When Fe2CoNiN [P4/mmm] is calculated with r2SCAN meta-GGA, the magnetic moment at the Fe site is 2.59 μB, the magnetic moment at the Co site is 2.07 μB, the magnetic moment at the Ni site is 0.36 μB and the magnetic moment at the N site is 0.06 μB.

We ran r2SCAN meta-GGA on Na4 O5 Re1 [P-1, #2] and found that its magnetic moment at the Re site is 0.42 μB.

When B1 Cr1 F6 In1 [P1, #1] is calculated with r2SCAN+U, the magnetic moment at the Cr site is 3.00 μB.

We ran r2SCAN meta-GGA on C14 Laves phase ThMn2 and found that its magnetic moment at the Th site is 0.04 μB.

We ran r2SCAN meta-GGA on Co2 Ti1 Zr1 [P4/mmm, #123] and found that its magnetic moment at the Zr site is -0.14 μB, its magnetic moment at the Ti site is -0.34 μB and its magnetic moment at the Co site is 1.45 μB.

We ran r2SCAN+U on Sr4NiCoFe2O12 [Cm] and found that its magnetic moment at the Ni site is 1.22 μB and its magnetic moment at the Co site is 2.39 μB.

When Co1 Cr1 Se4 [C2/m, #12] is calculated with r2SCAN+rVV10, the magnetic moment at the Co site is 0.19 μB and the magnetic moment at the Cr site is 2.59 μB.

We ran r2SCAN meta-GGA on Y4MgPt [F-43m] and found that its magnetic moment at the Mg site is 0.03 μB.

We ran r2SCAN+U on Cu1 Fe4 Mn1 O8 [F-43m, #216] and found that its magnetic moment at the Cu site is -0.48 μB, its magnetic moment at the Mn site is -3.91 μB and its magnetic moment at the Fe site is 3.97 μB.

When Fe4Co3Ir [P4/mmm] is calculated with r2SCAN meta-GGA, the magnetic moment at the Fe site is 3.18 μB and the magnetic moment at the Ir site is 0.89 μB.

We ran r2SCAN meta-GGA on Yb4Ru7Sb6 [Im-3m] and found that its magnetic moment at the Yb site is 0.42 μB.

When Bi1 Ni6 Y12 [Im-3, #204] is calculated with r2SCAN meta-GGA, the magnetic moment at the Ni site is 0.06 μB.

When Fe6CoNi [R-3m] is calculated with r2SCAN meta-GGA, the magnetic moment at the Co site is 1.94 μB and the magnetic moment at the Ni site is 1.07 μB.

We ran r2SCAN meta-GGA on Cu4 Ni1 Pt7 [P-3m1, #164] and found that its magnetic moment at the Ni site is 1.09 μB.

We ran r2SCAN+U on Ag1 Cl6 Li1 U1 [P-31c, #163] and found that its magnetic moment at the U site is 1.89 μB.

We ran r2SCAN meta-GGA on Fe2 Pd5 Pt4 [P2/m, #10] and found that its magnetic moment at the Fe site is 3.37 μB.

When Cl2 Eu1 H6 N2 [C2/m, #12] is calculated with r2SCAN+rVV10, the magnetic moment at the Eu site is 6.81 μB.

When Sr2CaReO6 [P21/c] is calculated with r2SCAN meta-GGA, the magnetic moment at the Re site is 0.43 μB.

We ran r2SCAN+rVV10 on K1 Se6 U2 [Immm, #71] and found that its magnetic moment at the U site is 2.01 μB.

When Ca2ZrVO6 [P21/c] is calculated with r2SCAN+U, the magnetic moment at the V site is 0.80 μB.

We ran r2SCAN meta-GGA on Co4 Ni15 Zn1 [P4/mmm, #123] and found that its magnetic moment at the Zn site is -0.04 μB.

We ran r2SCAN meta-GGA on Fe3 Nb1 [Fm-3m, #225] and found that its magnetic moment at the Nb site is -0.65 μB.

We ran r2SCAN+U on Cr1 Cu2 O24 P6 Ti3 [P1, #1] and found that its magnetic moment at the Cr site is 2.39 μB.

We ran r2SCAN meta-GGA on Mn2FeGeN [P4/mmm] and found that its magnetic moment at the Fe site is 2.40 μB and its magnetic moment at the N site is 0.03 μB.